Simulation summary

Formula; Space group; Case; Method; Remark; Result; measured
Mg3RhAg2; -; (101) film, about 9 Å thick (on the ordered crystal's own axes), with Cd for the outermost Ag; r²SCAN; doubtful; mean density of states in a window of roughly ±0.2 eV centred on EF 0.412 states/eV per atom; -
PdCu3; P63/mmc, No. 194; (0001) surface plane, 8.4 Å film; r²SCAN; doubtful; mean density of states in a window of roughly ±0.2 eV centred on EF 0.334 states/eV per atom; -
IrBiSb; P21/c; -; BLYP; doubtful: it includes the strain energy of another functional's geometry; ΔEf -0.1 eV atom⁻¹; -
AgCu4; P4/mmm, No. 123; -; GGA-PBEsol; -; theoretical VBM–CBM gap 0.0 eV; -
SrMgAgSn2; I-4m2, No. 119; (100) surface plane, 11.5 Å film; r²SCAN; -; "mean nearest-neighbor separation 2.931 angstrom; vertical distance between the film's topmost and bottommost nuclei 10.04 angstrom; minimum nearest-neighbour distance 2.776 angstrom"; -
2H-tungsten diselenide; P63/mmc, No. 194; -; GW (G0W0@r2SCAN); -; "theoretical max. energy gap near EF 1.374 eV; theoretical HOMO-LUMO energy gap ΔEHL 1.374 eV"; band gap 1.2 eV (layer-type)
magnesium germanide; P4/nmm, No. 129; Pb_Mg (12-fold site), 1 in 16; r²SCAN; -; "lattice constant a 4.248 angstrom; unit-cell edge length c 6.954 angstrom; mean dopant-site bond length (CN = 12) 3.108 angstrom; relative change in mean atomic volume 2.845 %"; -
Ir2ZnAl; Fm-3m, No. 225; (110) surface plane, 6.3 Å film; optB88-vdW; doubtful: it includes the strain energy of another functional's geometry; surface energy γ 2.3 J/m^2; -